First-principles data

PtNiSi2 in Pmn21
functional: GGA-PBE
density of states within about 0.4 eV of the Fermi level: 0.299 states/eV per atom

HfAl in No. 123
functional: r²SCAN
density of states within about 0.4 eV of the Fermi level: 0.654 states/eV per atom

HfZrTiN3 in No. 156, vanadium incorporated on the Zr sublattice, 1 of 4 replaced
functional: GGA-PBEsol
density of states within about 0.4 eV of the Fermi level: 0.370 states/eV per atom
spin polarisation near the Fermi level: 3.79 %
net spin moment of the cell: 0.976 μB
largest spin moment on one atom: 1.033 μB

ordered Zr0.4Ti0.6N in No. 166, O incorporated on the N sublattice (next to 6 Ti), dopant: O, 20%
functional: vdW-DF2
density of states within about 0.4 eV of the Fermi level: 0.462 states/eV per atom

PbGe in No. 216, Al incorporated on the Pb sublattice, dopant: Al, 12.5%
functional: LDA
density of states within about 0.4 eV of the Fermi level: 0.183 states/eV per atom

ordered Ta0.5Nb0.5MoP2 in No. 38, W incorporated on the Mo sublattice (site 1 of 2), 1 of 6 replaced
functional: r²SCAN
density of states within about 0.4 eV of the Fermi level: 0.411 states/eV per atom

Cd3S2Se in No. 164
functional: LDA
remark: doubtful: the average over energy may be far from the value at the Fermi level itself, and can even change the other way
density of states within about 0.4 eV of the Fermi level: 0.242 states/eV per atom

Si2CGe in No. 156, B incorporated on the C sublattice (site 2 of 2), dopant: B, 25%
functional: LDA
density of states within about 0.4 eV of the Fermi level: 0.155 states/eV per atom